Simulation summary

1. the reaction MoO2Cl2* + H* → MoO2Cl* + HCl* on Mo(321): optB88-vdW//rev-vdW-DF2 (remark: the same calculation in rev-vdW-DF2 missed its lab check; probably too high; only an estimate, as no saddle converged) activation energy relative to the separately adsorbed reactants 2.66 eV
2. step in which adsorbed CHCHCCH and adsorbed O react to give adsorbed CHCCHC and adsorbed OH on Ru(10-15): optB88-vdW//rev-vdW-DF2 (remark: the same calculation in rev-vdW-DF2 missed its lab check) activation energy relative to the separately adsorbed reactants 1.35 eV